First-principles data

Q: What does SCAN+rVV10 give for Zn5STe4 (Imm2) (remark: doubtful: the cell isn't fully relaxed)?
A: The orientationally averaged effective hole mass (harmonic average) is 0.355 m_e.

Task: estimate the r2SCAN result for ScTa5 (Cmmm).
Answer: average volume per atom 18.7 Å³ per atom

Task: estimate the PET-MAD-S 1.6 (machine-learned potential) result for monoclinic Cd4Hg2Se2TeS3 (C2, No. 5) (pressure: 6 GPa) (remark: without LO-TO splitting).
Answer: maximum zone-center phonon frequency (no LO-TO splitting) 312 cm^-1

Task: estimate the MACE-MPA-0 (machine-learned potential) result for InAu2Al (P4/mmm) (remark: doubtful: it relaxed to a cell whose proportions differ from the given one's by over 8%).
Answer: wavenumber of the lowest-lying optical phonon at the Brillouin zone centre (negative if imaginary) -39.05 cm^-1

Task: estimate the HSE06 result for monoclinic ordered MnS0.25Se0.75 (Cm, No. 8) (remark: not the ground state).
Answer: largest local spin magnetic moment μ_spin 4.601 μ_B

Q: What does PBEsol give for tetragonal ordered K0.5Rb0.5NaS (P4mm, No. 99)?
A: The average volume per atom is 26.3 Å³ per atom.

Q: What does r2SCAN give for cubic Li3Tl (Fm-3m, No. 225) (+1% (111) biaxial strain)?
A: The wavenumber of the lowest-lying optical phonon at the Brillouin zone centre (negative if imaginary) is 175.6 cm^-1.

Q: What does HSE06 give for tetragonal RhPt2Sn (P4/mmm, No. 123) ([110] axis strained by +2.4%, remaining dimensions unchanged)?
A: The wavenumber of the lowest-lying optical phonon at the Brillouin zone centre (negative if imaginary) is 101.0 cm^-1.

Task: estimate the r2SCAN result for tetragonal Sr4NiAu (P4/mmm, No. 123).
Answer: wavenumber of the lowest-lying optical phonon at the Brillouin zone centre (negative if imaginary) 21.30 cm^-1

Q: What does PET-OMAD-S (machine-learned potential) give for tetragonal ordered Hf0.5Ti0.5Mo (P4/mmm, No. 123)?
A: The wavenumber of the lowest-lying optical phonon at the Brillouin zone centre (negative if imaginary) is 104.8 cm^-1.

Task: estimate the r2SCAN result for orthorhombic HfIrCu (Cmcm, No. 63).
Answer: a 4.193 angstrom, b-axis lattice constant 9.088 angstrom, c 5.058 angstrom, calculated density 14.96 g/cc, average nearest-neighbour interatomic distance 2.615 angstrom and minimum distance from Ir to its nearest neighbors 2.610 angstrom

Q: What does PET-MAD-S 1.6 (machine-learned potential) give for monoclinic Zn4Hg2Se4TeS (Cm, No. 8)?
A: The bulk modulus B0 is 53 GPa.

Task: estimate the PET-OMat-S+D3(BJ) (machine-learned potential) result for tetragonal ordered GaP0.4Sb0.6 (I-4m2, No. 119).
Answer: formation enthalpy -0.15 eV/atom

Q: What does r2SCAN give for trigonal BaTa2O6 (P-31m, No. 162) (under biaxial strain of +3% in the (11-20) plane, other dimensions fixed)?
A: The average ε∞ is 3.618 and the long-wavelength index of refraction (isotropic average) is 1.902.

Q: What does HSE06 give for orthorhombic GaAl3N3P (Amm2, No. 38) (pressure: 3 GPa)?
A: The calculated bandgap energy is 0.39 eV.

Task: estimate the PBEsol+DMFT result for orthorhombic AgCuO2 (Pmmm, No. 47).
Answer: largest long-lived d-shell local moment in the paramagnetic state 0.262 μ_B, maximum short-time (τ = 0) d-shell moment 0.801 μ_B and mass enhancement m*/m 1.441